{"compound": "cubic Mn23C6", "space_group": "Fm-3m, No. 225", "system": "point defect O_C, 1-in-6 replacement", "method": "PBEsol+DMFT", "largest lasting moment of a d shell in the paramagnet [μB]": 1.067, "largest instantaneous moment of a d shell [μB]": 2.310}
{"compound": "rhombohedral Fe3Ga2", "space_group": "R-3m, No. 166", "system": "point defect Hg_Ga, 1-in-14 replacement", "method": "r²SCAN", "density of states within about 0.4 eV of the Fermi level [states/eV per atom]": 0.497, "spin polarisation near the Fermi level [%]": -41.42, "net spin moment of the cell [μB]": 52.86, "largest spin moment on one atom [μB]": 2.765}
{"compound": "CaMgS2", "system": "(001)-oriented film, thickness: approx. 8 Å, indexing: ordered cell, substitution: Cu for outermost Mg", "method": "PBEsol+DMFT", "theoretical band gap [eV]": 0.00}
{"compound": "monoclinic NaLi2LaBi2", "space_group": "C2/m, No. 12", "system": "neutral point defect V_Li, 24-atom simulation cell, with respect to the elemental phases", "method": "PBEsol+D3", "remark": "doubtful: it includes the strain energy of another functional's geometry", "formation energy [eV]": 1.45}
{"compound": "rhombohedral Ni3InSnSe2", "space_group": "R-3m, No. 166", "system": "neutral point defect Sn_Ni, 28-atom supercell", "method": "optB88-vdW", "density of states within about 0.4 eV of the Fermi level [states/eV per atom]": 0.527}
{"compound": "triclinic MgPd3P", "space_group": "P-1, No. 2", "system": "neutral point defect P_Pd (site 1 of 3), 30-atom simulation cell, with respect to the elemental phases", "method": "r2SCAN+rVV10", "remark": "doubtful: it includes the strain energy of another functional's geometry", "formation energy [eV]": 1.42}
{"compound": "orthorhombic Ti5Pd6Al", "space_group": "Immm, No. 71", "method": "r²SCAN", "density of states within about 0.4 eV of the Fermi level [states/eV per atom]": 1.039}
{"compound": "monoclinic ordered In0.125Ga0.875Se0.5S0.5", "space_group": "Pm, No. 6", "method": "rVV10", "theoretical widest gap near the Fermi level [eV]": 0.554, "theoretical gap between filled and empty levels [eV]": 0.554}
{"compound": "CaAl2O4", "space_group": "P21/m", "system": "Zn substituting for Ca, 1 in 4", "method": "r²SCAN", "theoretical widest gap near the Fermi level [eV]": 4.540, "theoretical gap between filled and empty levels [eV]": 4.540}
{"compound": "tetragonal CaMgLaAg(110) surface", "space_group": "P4mm, No. 99", "system": "10.6 Å thick", "method": "mBEEF", "work function [eV]": 3.08}
{"compound": "hexagonal MoIr3", "space_group": "P63/mmc, No. 194", "method": "r2SCAN+rVV10", "density of states within about 0.4 eV of the Fermi level [states/eV per atom]": 0.595}
{"compound": "elpasolite-type K2LiFeF6", "space_group": "Fm-3m", "system": "neutral Fe vacancy, 40-atom cell", "method": "r2SCAN+rVV10", "theoretical widest gap near the Fermi level [eV]": 0.841, "theoretical gap between filled and empty levels [eV]": 0.307}
{"compound": "monoclinic ordered Cs0.5K0.5TiO6I", "space_group": "C2, No. 5", "method": "SevenNet-l3i5 (machine-learned potential)", "bulk modulus [GPa]": 47}
{"compound": "tetragonal Sr2PtNSb", "space_group": "P4/mmm, No. 123", "system": "point defect Pb_Sb, 1-in-6 replacement", "method": "GGA-PBEsol", "density of states within about 0.4 eV of the Fermi level [states/eV per atom]": 0.352}
{"compound": "tetragonal Ca2Pt3InAl4", "space_group": "P-4m2, No. 115", "system": "point defect Hg_In, 1-in-4 replacement", "method": "r²SCAN", "density of states within about 0.4 eV of the Fermi level [states/eV per atom]": 0.447}
{"compound": "tetragonal CaRuO4", "space_group": "I41/amd, No. 141", "system": "neutral point defect Ca_i, 48-atom supercell", "method": "r2SCAN+rVV10", "theoretical gap between filled and empty levels [eV]": 0.282}
{"compound": "orthorhombic Ba2AgO3", "space_group": "Immm, No. 71", "system": "point defect Pb_Ag, 20% Pb-doped", "method": "r²SCAN", "lattice constant a [Å]": 3.775, "lattice constant b [Å]": 4.350, "lattice constant c [Å]": 13.55, "mean distance from the doped site to its 4 nearest neighbours [Å]": 2.292, "change in volume per atom [%]": 2.010}
{"compound": "YSiTe3", "system": "neutral point defect Si_Te in a sheet, 40-atom supercell", "method": "r²SCAN", "net spin moment of the cell [μB]": 2, "largest spin moment on one atom [μB]": 0.564}
{"compound": "CoNi2", "system": "(001)-oriented film, ~10 Å thick, outermost Ni replaced by Pt", "method": "r²SCAN", "density of states within about 0.2 eV of the Fermi level [states/eV per atom]": 0.911, "spin polarisation near the Fermi level [%]": -64.27, "largest spin moment on one atom [μB]": 2.149}
{"compound": "monoclinic Au7Cd2Ag", "space_group": "Cm, No. 8", "method": "r²SCAN", "formation energy [eV per atom]": -0.14}
{"compound": "Co2Pd2Ni3", "space_group": "R3m", "method": "GGA-PBEsol", "density of states within about 0.4 eV of the Fermi level [states/eV per atom]": 1.314, "spin polarisation near the Fermi level [%]": -61.07, "largest spin moment on one atom [μB]": 1.861}
{"compound": "monoclinic ordered GaSe0.75S0.25", "space_group": "C2/m, No. 12", "system": "neutral point defect Se_S, 32-atom supercell", "method": "r2SCAN0", "theoretical widest gap near the Fermi level [eV]": 2.865, "theoretical gap between filled and empty levels [eV]": 2.865}
{"compound": "monoclinic Ti3Te4(110) surface", "space_group": "C2/m, No. 12", "system": "7.1 Å thick", "method": "MVS", "ionization energy [eV]": 4.69}
{"compound": "Ra2MgF6", "space_group": "I4/mmm", "system": "neutral Ra vacancy, 45-atom cell", "method": "MS2", "net spin moment of the cell [μB]": 2, "largest spin moment on one atom [μB]": 0.297}